Calculated properties

r2SCAN meta-GGA run on diamond cubic silicon, nearest-neighbor N_i–Sn_Si pair, charge +1, Cs symmetry, local vibrational mode: the 3rd highest of 3, mostly of atoms other than the defect's N (remark: the structure may be metastable in r2SCAN) finished: squared amplitude of the normalized mass-weighted eigenvector on a Si atom 1.76 Å from the defect N = 0.35, squared amplitude of the normalized mass-weighted eigenvector on a Si atom 1.75 Å from the defect N = 0.29, squared amplitude of the normalized mass-weighted eigenvector on a Si atom 1.71 Å from the defect N = 0.15, mode kinetic energy fraction on the defect N = 0.02